HfO2 in P42/nmc, +3% biaxial strain in the (110) plane, other dimensions held; PET-OMAD-S (machine-learned potential); energy relative to the unstrained structure: 25.06 meV per atom; mean in-plane stress (negative in compression): 11.45 GPa
Mg2CdZn2S5 in I-4m2, +3% biaxial strain in the (001) plane, other dimensions held; LDA; energy relative to the unstrained structure: 16.63 meV per atom; mean in-plane stress (negative in compression): 3.920 GPa
In4As3Sb in R3m, -1% biaxial strain in the (0001) plane; N12; energy relative to the unstrained structure: 2.077 meV per atom; mean in-plane stress (negative in compression): -1.094 GPa
hexagonal BaBr2 in P-62m, +3% uniaxial strain along [1-100]; GGA-PBEsol; energy relative to the unstrained structure: 2.794 meV per atom; applied uniaxial stress (σ > 0 for tension): 0.911 GPa
GaAlN2 in R3m, +3.6% biaxial strain in the (0001) plane; r²SCAN; energy relative to the unstrained structure: 39.95 meV per atom; mean in-plane stress (negative in compression): 15.43 GPa
MgZn2S3 in I-4m2, #119, +2.25% shear strain between [001] and [110]; r²SCAN; energy relative to the unstrained structure: 1.311 meV per atom; shear stress: 0.908 GPa
ZrTe in P-6m2, +2.4% biaxial strain in the (10-10) plane; PET-OMat-S (machine-learned potential); energy relative to the unstrained structure: 17.05 meV per atom; mean in-plane stress (negative in compression): 4.619 GPa
CoInSi in P21/m, #11, +3% biaxial strain in the (010) plane, other dimensions held; PET-OMat-S (machine-learned potential); energy relative to the unstrained structure: 21.60 meV per atom; mean in-plane stress (negative in compression): 6.645 GPa
SrMn2Sb2 in P-3m1, +2% biaxial strain in the (0001) plane; SevenNet-l3i5 (machine-learned potential) (remark: not the ground state; doubtful: it relaxed to a cell whose proportions differ from the given one's by over 8%); energy relative to the unstrained structure: 3.820 meV per atom; mean in-plane stress (negative in compression): 1.075 GPa
Mg2C in Fm-3m, #225, +3% biaxial strain in the (001) plane, other dimensions held; GGA-PBEsol; energy relative to the unstrained structure: 18.51 meV per atom; mean in-plane stress (negative in compression): 7.503 GPa
GaAl3As2Sb2 in P3m1, #156, +1.12% shear strain between [0001] and [11-20]; r²SCAN+rVV10+SOC; energy relative to the unstrained structure: 0.292 meV per atom; shear stress: 0.323 GPa
ScBiO3 in Cc, -1.5% biaxial strain in the (100) plane; GGA-PBEsol; energy relative to the unstrained structure: 3.712 meV per atom; mean in-plane stress (negative in compression): -3.013 GPa
BaCu2GeS3Se in P1, #1, +2% biaxial strain in the (100) plane, other dimensions held; r²SCAN+D3(BJ); energy relative to the unstrained structure: 6.395 meV per atom; mean in-plane stress (negative in compression): 2.165 GPa
CsSnGaF6 in P1, #1, -3.6% uniaxial strain along [001]; GGA-PBEsol; energy relative to the unstrained structure: 1.036 meV per atom; applied uniaxial stress (σ > 0 for tension): -0.488 GPa
Sn4Se3Te in R-3m, #166, +1.5% biaxial strain in the (0001) plane, other dimensions held; HISS; energy relative to the unstrained structure: 4.173 meV per atom; mean in-plane stress (negative in compression): 1.494 GPa
MgYIr2Ga2 in P-3m1, -1% biaxial strain in the (0001) plane; MACE-MPA-0 (machine-learned potential); energy relative to the unstrained structure: 2.562 meV per atom; mean in-plane stress (negative in compression): -2.291 GPa
BaCaAg2As2 in P-3m1, #164, +2% biaxial strain in the (11-20) plane, other dimensions held; BEEF-vdW; energy relative to the unstrained structure: 6.034 meV per atom; mean in-plane stress (negative in compression): 1.824 GPa
PtS in P42/mmc, #131, -1.6% biaxial strain in the (110) plane; SCAN+rVV10; energy relative to the unstrained structure: 4.742 meV per atom; mean in-plane stress (negative in compression): -2.643 GPa
BaScLiSSe2 in Cmcm, #63, +2% biaxial strain in the (100) plane, other dimensions held; GGA-PBEsol; energy relative to the unstrained structure: 6.926 meV per atom; mean in-plane stress (negative in compression): 2.347 GPa
In5As4Sb in I-4, #82, +1.2% shear strain between [001] and [110]; PET-OMat-S (machine-learned potential); energy relative to the unstrained structure: 0.452 meV per atom; shear stress: 0.386 GPa
GeSi3 in P-6m2, -1% biaxial strain in the (0001) plane; r²SCAN-L; energy relative to the unstrained structure: 2.885 meV per atom; mean in-plane stress (negative in compression): -2.325 GPa
Ga2BP3 in Cmc21, +1.5% uniaxial strain along [010], other dimensions held; MS0; energy relative to the unstrained structure: 2.815 meV per atom; applied uniaxial stress (σ > 0 for tension): 3.160 GPa
α-Sn in Fd-3m, -3% uniaxial strain along [110]; GFN1-xTB (tight binding); energy relative to the unstrained structure: 5.556 meV per atom; applied uniaxial stress (σ > 0 for tension): -1.712 GPa
La2AgAuIn2Ga4 in C2, #5, +1.6% biaxial strain in the (001) plane; GGA-PBEsol (remark: doubtful); energy relative to the unstrained structure: 5.160 meV per atom